Calculated properties

## diamond cubic Si (Fd-3m), Mg on Si's site, charge +1, spin 3/2, about Td symmetry, nucleus: Si with 4 Si at 2.33 to 2.36 Å, 3.9 Å from the atom with the most spin, mean of 12 alike
DD-PBE0 on HSE06 geometries results
spin density integrated over the atom's Voronoi cell: 0.032 electrons